Simulation summary

Crystal & System & Functional & Intrinsic atomic orbital (IAO) charge of the Ru atom [e] & q_IAO(glycinate) [e] & IAO atomic charge averaged over the oxo O atoms [e] & Intrinsic atomic orbital (IAO) charge of the aqua ligand [e] & max q_IAO(H) [e] & Ru spin population \\
\hline
aqueous [RuO3(C2H5NO2)(H2O)] & trigonal bipyramidal, triplet, ligand bound by 1 amine N, protonated at carboxyl O; ligand, in any protonation state: glycinate & ωB97M-V/SMD//B3LYP-D4 with no outer waters & 1.73 & 0.36 & -0.75 & 0.17 & 0.440 & 0.96 \\